Simulation summary

Al on the Pt site (Al_Pt) (site 3 of 3) in tetragonal Pt5Au (P4/mmm) (1 in every 20 substituted) was studied in r²SCAN, where its electronic DOS in a window of about ±0.4 eV centered on the Fermi energy equals 1.094 states/eV per atom. Cd on the Cu site (Cd_Cu) in orthorhombic Cu2GeS3 (Imm2) (1 in every 10 substituted) was studied in GGA-PBEsol, where its electronic DOS in a window of about ±0.4 eV centered on the Fermi energy equals 0.143 states/eV per atom. rhombohedral Ta3W3Al2 (R32) was studied in GGA-PBEsol, where its electronic DOS in a window of about ±0.4 eV centered on the Fermi energy equals 0.875 states/eV per atom. Within r²SCAN, Sn on the Si site (Sn_Si) in hexagonal Ti4SiN3 (P63/mmc) (25% Sn substitution) is found to have an electronic DOS in a window of about ±0.4 eV centered on the Fermi energy of 0.466 states/eV per atom. Within HSE, trigonal HfPdTe4 (P-3m1) (remark: doubtful) is found to have an electronic DOS in a window of about ±0.4 eV centered on the Fermi energy of 0.238 states/eV per atom. Within GGA-PBEsol, neutral Ta on the Nb site (Ta_Nb) (site 1 of 5) in monoclinic ordered Ta0.5Nb2.5VC2 (Pm) (calculated in a cell of 24 atoms) is found to have an electronic DOS in a window of about ±0.4 eV centered on the Fermi energy of 0.476 states/eV per atom. monoclinic Ag7Cu2 (C2/m) was studied in r²SCAN+D3(BJ)-ATM, where its electronic DOS in a window of about ±0.4 eV centered on the Fermi energy equals 0.270 states/eV per atom. Within r²SCAN, trigonal Ta2Ti2Cu3 (P3m1) is found to have an electronic DOS in a window of about ±0.4 eV centered on the Fermi energy of 1.000 states/eV per atom, a modulus of rigidity (Hill average) of 70.46 GPa, a Young's modulus (Voigt–Reuss–Hill average) of 185.5 GPa, an alloy formation enthalpy from the P6/mmm parent compounds Ta4Cu3 and Ti4Cu3 of -1.548 meV atom⁻¹, a Hill-averaged Poisson ratio of 0.316 and a longitudinal sound speed in the polycrystalline material of 5.004 km s⁻¹.